{"compound": "ZnPb2Se2Te", "space_group": "I4/mmm, tetragonal", "method": "r²SCAN", "average volume per atom [Å³ per atom]": 28}
{"compound": "L12 Ni3Ge", "space_group": "Pm-3m", "system": "+2.4% uniaxial strain along [111]", "method": "GGA-PBE", "⟨vF⟩ [10⁵ m/s]": 1.580, "strain energy Es [meV/atom]": 5.064, "applied uniaxial stress (σ > 0 for tension) [GPa]": 5.925}